DFT results

According to r2SCAN meta-GGA, tetragonal LaFeSi (P4/nmm, tetragonal) has a thermal pressure coefficient along the a axis at 300 K of 2.1 MPa/K, a compressive thermal stress along b per unit temperature rise in a fixed cell at 300 K of 2.1 MPa/K and a temperature derivative of thermal pressure in the c direction at 300 K of 1.8 MPa/K.